gas-phase reaction Y(thd)3 → Y(thd)2 + thd, thd: 2,2,6,6-tetramethyl-3,5-heptanedionato by a collision-limit estimate on ωB97M-V//PBE0-D3(BJ) (remark: not checked against measurements; the functionals disagree widely; the program warned about an electronic state) → log10 of an upper bound on the high-pressure rate constant in s⁻¹ (200 °C) -41.3, log10 of an upper bound on the high-pressure rate constant in s⁻¹ (300 °C) -30.4, log10 of an upper bound on the high-pressure rate constant in s⁻¹ (400 °C) -22.7
amorphous phase of InGaZnO4 (270 K/ps quench), O atom (bonded to 2 Ga and 1 Zn; 3.53 Å from the defect) at an O vacancy (charge 0; the missing O was bonded to 2 In and 2 Zn; nearest metals In at 1.4 Å, Zn at 2.0 Å, Zn at 2.0 Å, Zn at 3.3 Å and Ga at 3.3 Å) by r²SCAN (remark: not checked against measurements; a learned potential made the glass; the structure isn't a minimum in HSE06; includes a lasting rearrangement of the glass; with the core hole its sign may differ) → initial-state O 1s binding-energy shift (relative to its element's mean in the defect-free film) 0.14 eV, initial-state O 1s binding-energy shift (relative to the same atom without the defect) -0.04 eV
Al (Fm-3m), free-standing 0.8 nm thick (100) film, 4 atomic layers by PBEsol on rescaled r²SCAN geometries (remark: not checked against measurements) → excess energy over the bulk crystal (0 K) 0.277 eV/atom, excess energy per nominal surface area (0 K) 1.10 J/m²
ZB InP, Si(i) center by DD-RSH-CAM (remark: a lower state may be missing; the guest may have taken a host atom's site; this method missed its lab check) → transition level above valence band (+2/0) 1.37 eV, transition level below conduction band (+2/0) 0.08 eV
gaseous Ta2Cl10 in the saturated vapor over solid Ta2Cl10, molecular crystal, space group C2/m, Z = 3 in the primitive cell by r²SCAN+rVV10//rev-vdW-DF2 (remark: the same calculation in rev-vdW-DF2 missed its lab check on differences between like compounds; melting and decomposition are ignored) → mole fraction (at the temperature where the vapor pressure is 1 Torr) 0.00033
gas-phase reaction PtCl2(tmeda) → PtCl2 + tmeda, tmeda: tetramethylethylenediamine by a collision-limit estimate on CCSD(T)//PBE0-D3(BJ) (remark: not checked against measurements; spin-orbit coupling is treated only roughly; the program warned about an electronic state) → log10 of an upper bound on the high-pressure rate constant in s⁻¹ (200 °C) -17.4, log10 of an upper bound on the high-pressure rate constant in s⁻¹ (300 °C) -11.0, log10 of an upper bound on the high-pressure rate constant in s⁻¹ (400 °C) -6.5
aqueous oxidation of the Ge-Ge bond of GeH(SiH3)2-GeH3 (a cluster model of SiGe) by HO2⁻, stepwise oxidative pathway, 1 M etchant, 3 added explicit waters by r²SCAN-D4/SMD//B3LYP-D4 (remark: this method missed its lab check; the change with temperature is unreliable; ωB97M-V's barriers for Ge and SiGe are far above those from measured etch rates) → log10 of the Eyring rate per bond in s⁻¹ (80 °C, 1 mol/L of etchant) -1.7
non-crystalline Si3N4 with 4.3 surface NH2 and 4.3 surface NH per square nanometer, reaction N-H* + Ru(tmm)(CO)3 → N-Ru(CO)3(tmm·H)* (Ru(tmm)(CO)3 = tricarbonyl(trimethylenemethane)ruthenium) at a full inhibitor layer of hexafluoroacetylacetone (enol) (bound by Hhfac + NH2* → C5HO2F6* + NH3; 1.7 per nm²), less one molecule per cell,, simulation cell cross-section 1.16 nm² by HSE06-D3(BJ)//r²SCAN+rVV10 (remark: not checked against measurements; its edge-sharing tetrahedra may be unusually reactive; one patch of a glass that a learned potential made; the slab has a lower form) → transition-state energy (relative to the separated reactants) 0.39 eV, activation barrier (from the adsorbed state) 1.21 eV, shift of the transition-state energy by the inhibitor (inhibited less uninhibited surface, each at its best site) 0.04 eV, reaction energy (from the separated reactants to the adsorbed products) -0.45 eV
first transition state in the aqueous cleavage of the Si-C bond of Si(OH)F2-CH2SiH3 (a cluster model of SiC or SiCO) by OH⁻, 3 further explicit waters, etchant at 1 mol/L, associative path; at this point: Si-O forms and 2 H transfers by ωB97M-V/SMD//B3LYP-D4 → Si-C Wiberg bond order (bond to the leaving group) 0.77, intrinsic atomic orbital charge on the central Si 1.89 e, intrinsic atomic orbital charge on the leaving C -1.13 e, Si-O Wiberg bond order (forming bond) 0.26
AlN (0001) face with adsorbed fluorine (F/top-layer Al atomic ratio = 0.75), surface F atom (bonded to Al, and to Si of the adsorbate; level with the adsorbate-free surface's top heavy atom) beside reacted SiCl4 (split into Cl3Si (on F) and Cl (on Al)), adsorbate coverage of 1.00 per nm² by PBEsol ΔSCF on r²SCAN+rVV10 geometries (remark: its lab check passed, but had no case like this; the slab has an unscreened polarization field; the slab's own field lowers the top's lines by roughly 0.55 eV against the substrate's; other products may be lower) → core-level F 1s binding energy (from the vacuum level of the adsorbate-free surface, calibrated to one measured line) 694.71 eV
monoclinic (P21/c) HfO2 with Ce on 12.5% of the cation sites, with the dopants filling adjacent cation planes in turn, normal to the polar phase's a axis, stress-free, Hf28Ce4O64 cell by LDA (remark: not checked against measurements) → mean optical permittivity 5.32
amorphous Si2N2O with 1.7 NH2, 3.4 OH and 3.4 NH per nm², reaction O-H* + SiHCl3 → O-SiHCl2* + HCl, 1.18 nm² cell, gas at 10 Pa by transition-state theory on optB88-vdW//r²SCAN+rVV10 (remark: r2SCAN+rVV10 missed its lab check on sticking probabilities; includes a surface proton's move; its edge-sharing tetrahedra may be unusually reactive; one patch of a glass that a learned potential made; the adsorbed by-product has given its proton to another atom; the slab has a lower form) → log10 of the net rate per site in s⁻¹, ignoring competing reactions (150 °C) 1.9, log10 of the net rate per site in s⁻¹, ignoring competing reactions (250 °C) 1.2, log10 of the net rate per site in s⁻¹, ignoring competing reactions (350 °C) 0.8, log10 of the net rate per site in s⁻¹, ignoring competing reactions (450 °C) 0.5
amorphous HfO2 surface with an OH density of 6.7 nm⁻², reaction C3H9OSi* + H* → C3H10OSi at a full inhibitor layer of (dimethylamino)trimethylsilane (bound by SiMe3(NMe2) + H* → SiC3H9* + C2H7N; 2.5 per nm²), simulation cell cross-section 1.19 nm² by r²SCAN+rVV10 (remark: one patch of a glass that a learned potential made) → H-O distance at the transition state (a bond that the reaction forms) 1.11 Å, O-H distance at the transition state (a bond that the reaction breaks) 1.35 Å, O-Hf distance at the transition state (a bond that the reaction breaks) 2.19 Å, lower bound on the transition state's imaginary frequency 372 cm-1, zero-point correction to the activation barrier -0.09 eV
CH2CHCCH on Mo(321) by RPBE//rev-vdW-DF2 (remark: the same calculation in rev-vdW-DF2 missed its lab check) → adsorption energy (negative if bound) -3.68 eV, formation energy (against CH4(g) and H2(g)) 3.44 eV
a single Cu adatom at a close-packed step, with Ni in every second site of its edge, of Cu(100) by PBEsol (remark: the same calculation in r2SCAN+rVV10 missed its lab check on metal adatoms; the added element's arrangement is assumed) → adsorption energy at the step's foot, from the free atom (negative if bound) -3.879 eV
Fe3 cluster on H-terminated Si(111) (one H per top Si atom), lowest-energy structure found, surface reactions included by r²SCAN+rVV10 (remark: this method missed its lab check; it reacts with the surface, and a lower structure may well be missing) → binding energy per atom against isolated adatoms (positive if bound) 0.48 eV, energy per atom relative to the bulk metal 1.81 eV, binding energy per atom against free atoms (positive if bound) 3.07 eV
wurtzite-type AlN with scandium substituted on 41.7% of the cation sites, (0001) epitaxial film, +3% biaxial strain, alloy modeled by one Al28Sc20N48 SQS by PBEsol (remark: not checked against measurements) → lattice constant a 3.418 Å, lattice constant c 4.535 Å
CHC(O)CHCO adsorbed on Co(0001) by optB88-vdW//rev-vdW-DF2 (remark: the same calculation in rev-vdW-DF2 missed its lab check) → formation energy (against CH4(g), H2O(g) and H2(g)) 5.52 eV
a free-standing (100) film of 6 cation layers cut from θ (C2/m) Al2O3, indexed on a 11.8 × 2.9 × 5.6 Å cell, 2×1 cell, with 2 NH3 taken up on each face per 33 Å² cell by LDA on r²SCAN+rVV10 geometries (remark: not checked against measurements; some molecules are loosely bound and turn easily; sensitive to the arrangement of H) → magnitude of the difference between its faces' vacuum levels 0.01 eV
gas-phase Y(NH2)3 fragmentation yielding Y(NH2)2 and NH2 by CCSD(T)//ωB97X-D3(BJ) (remark: not checked against measurements) → bond dissociation energy at 0 K 4.18 eV
wurtzite GaN (P63mc, no. 186), Au(i) center, lowest-energy configuration for each charge state by r²SCAN (remark: not checked against measurements) → lowest principal value of the elastic dipole (positive if it expands the crystal) (charge +2, Fermi level at the valence band top) 26.9 eV, middle principal value of the elastic dipole (positive if it expands the crystal) (charge +2, Fermi level at the valence band top) 29.4 eV, highest principal value of the elastic dipole (positive if it expands the crystal) (charge +2, Fermi level at the valence band top) 37.5 eV
the aqueous cleavage of the Si-Si bond of Si(SiH3)2(OH)-SiH3 (a cluster model of silicon) by H2F3⁻, 3 further explicit waters, etchant at 1 mol/L, an alternative to the lowest path found, associative path by ωB97M-V/C-PCM//B3LYP-D4 (remark: this method missed its lab check) → Gibbs energy barrier at 25 °C (largest rise from the reactants or any minimum reached first) 90.5 kJ/mol
gas-phase dissociative ionization e⁻ + Ga(iPr)2 → Ga(iPr)⁺ + iPr + 2 e⁻ by r²SCAN-D4//ωB97X-D3(BJ) (remark: not checked against measurements) → thermochemical threshold energy at 0 K 7.97 eV
amorphous oxide of In and Zn in the atomic ratio 1:5, In atom (bonded to 5 O at 2.08 to 2.25 Å), melt-quench model no. 1, without defects by r²SCAN (remark: such values missed their lab check, which had only other elements; a learned potential made the glass) → quadrupole coupling C_Q of ¹¹⁵In -165 MHz, field-gradient asymmetry η 0.48
gaseous PMe3⁺, doublet, cation of: trimethylphosphine by ωB97X-D3(BJ) → zero-point energy 3.075 eV
a-SiO2 (4.1 OH/nm²), band of the Si-O stretch of OH bonded to Si (mixed with the motion of the slab's own bonds; symmetric Si-O stretch of OH bonded to Si; 4 modes per cell) at the reacting site before the step O-H* + HfCl4 → O-HfCl3* + HCl, supercell cross-section 1.5 nm² by PBEsol (remark: not checked against measurements; one small patch, and a learned potential made the glass) → infrared intensity (per cell, field normal to the surface) 210 km/mol
isolated neutral In–Pb diatomic system, b = 0 trajectory on the lowest electronic state found, as a function of relative translational energy by scalar-relativistic ωB97M-V (remark: not checked against measurements) → distance of closest approach (at 300 eV) 1.034 Å, distance of closest approach (at 1000 eV) 0.773 Å, distance of closest approach (at 3000 eV) 0.568 Å
L12 ScIr3 (Pm-3m, no. 221) by r²SCAN (remark: not checked against measurements) → share of the Fermi surface area (open sheets) 46 %, share of the Fermi surface area (closed hole pockets) 46 %, share of the Fermi surface area (closed electron pockets) 8 %
gas-phase cleavage of Ru(CO)2⁺ into Ru(CO) and CO with charge retention on CO by ωB97M-V//ωB97X-D3(BJ) (remark: not checked against measurements; unsure, as CCSD(T) disagrees) → dissociation energy at 0 K 8.53 eV
Si–N bond scission in Si(NH2)3-NHBH2, a molecular model of SiBN, via acidic hydrolysis with H3O⁺ in water, microsolvated by 3 extra waters, 1 mol/L etchant, associative route by ωB97M-V/C-PCM//B3LYP-D4 (remark: this method missed its lab check; the change with temperature is unreliable; probably overstates the barrier, as another protonated group would leave first; ωB97M-V's Si-N barriers are far below those from measured etch rates) → log10 of the Eyring rate per bond in s⁻¹ (80 °C, 1 mol/L of etchant) -7.7, log10 of the Eyring rate per bond in s⁻¹ (160 °C, 1 mol/L of etchant) -3.9
intermediate of the gas-phase ligand exchange TaCl5 + Al(N(CH3)2)3 → Ta(N(CH3)2)Cl4 + Al(N(CH3)2)2Cl, singlet, both breaking and forming bonds present by r²SCAN-D4//ωB97X-D3(BJ) (remark: not checked against measurements) → enthalpy at 298 K relative to the separated reactants -136.9 kJ/mol
Ga2O3 (bulk) (C2/m), etch reaction 1/2 Ga2O3(s) + 3 H(Me2amd)(g) → Ga(Me2amd)3(g) + 1.5 H2O(g) (Me2amd = N,N'-dimethylacetamidinate) by ωB97M-V//r²SCAN+rVV10 (remark: only r2SCAN+rVV10 has a lab check's verdict) → overall reaction energy per atom removed 1.35 eV